Simulation summary

BaTiNi2Sb2 (R3m), +1% uniaxial strain along [0001] by PBEsol → a-axis length 4.249 Å, lattice parameter c 25.40 Å, ρ 6.851 g/cm³, mean nearest-neighbour (NN) spacing 2.557 Å, d_min(Ni–first shell) 2.265 Å, maximum first-shell bond length around nickel 2.604 Å
HfZrN2 (P4/mmm) by LDA → density of electronic states g(E) within roughly 0.2 eV on either side of the Fermi level 0.311 states/eV per atom
nickel monosilicide (P6_3/mmc), started as wurtzite by TPSS → density of electronic states g(E) within roughly 0.2 eV on either side of the Fermi level 0.502 states/eV per atom, average Fermi velocity 7.012 10⁵ m/s
In2PN (P4/mmm) by PBE → volume 17.4 Å³/atom
TaWSSe3 (P3m1), -2% uniaxial strain along [11-20] by LDA → computed energy band gap 0.00 eV
SnGeO4 (Pmn21), -2.4% biaxial strain in the (001) plane by HSE06@PBE → computed energy band gap 2.69 eV
ordered InSe0.5S0.5 (P-6m2) by PET-OMat-S+D3(BJ) (machine-learned potential) → bulk modulus B_0 31 GPa
NiPd (Pm-3m), at 1.5 GPa by PBEsol → a-axis length 2.926 Å, ρ 10.95 g/cm³, mean nearest-neighbour (NN) spacing 2.534 Å, average Pd-site bond length (8 nearest neighbors) 2.534 Å
HfZrTiO6 (P3m1) by vdW-DF-cx → average electron effective mass 1.84 m₀
marcasite iron disulfide, -1.5% biaxial strain in the (001) plane by LDA (remark: doubtful) → average electron effective mass 1.42 m₀
Ti3IrSi4 (Pm), -1.5% uniaxial strain along [100] by r²SCAN → maximum first-shell bond length around silicon 2.711 Å, average transverse strain 0.487 %
ScAlBi2 (R3m) by PBE → hole eff. mass (directional harmonic avg.) 0.228 m₀
BaSrZr2O6 (P4/mmm) by PBE → volume 14.9 Å³/atom
TiCr3O6 (R3) by LDA+U (remark: doubtful) → net magnetization 0.20 Bohr magnetons per atom
MoReS2Te2 (P-6m2), at 1.5 GPa by PBE+D3(BJ) → volume 20.2 Å³/atom
ordered Sn0.25Si0.75O2 (Cmmm), +1.12% shear strain between [010] and [001] by r²SCAN → hole eff. mass (directional harmonic avg.) 1.368 m₀, strain energy per atom 0.447 meV per atom, τ_shear 1.468 GPa